Calculated properties

MgBi₂S₄ (C2/m), Va(S) center, 4i site at (0.17, 0, 0.68), under the growth conditions most favorable for the defect
functional: r2SCAN with HSE06 band edges
remark: further charges may be stable
formation energy (E_F = E_g/2): 1.12 eV

CdZnTe2 (P-4m2), F on Te's site, in the growth that favours it most
functional: r2SCAN+rVV10 with HSE06 band edges
formation energy (E_F = E_g/2): 1.57 eV

M-type TaLuO₄ (C2/c), Mg(Lu) center, in the growth limit that most favours this defect
functional: r2SCAN with HSE06 band edges
formation energy (E_F = E_g/2): 0.44 eV

Ba5P2O2 (Ima2), P vacancy, in the growth that favours it most
functional: r2SCAN+rVV10 with HSE06 band edges
remark: further charges may be stable
formation energy (E_F = E_g/2): -0.42 eV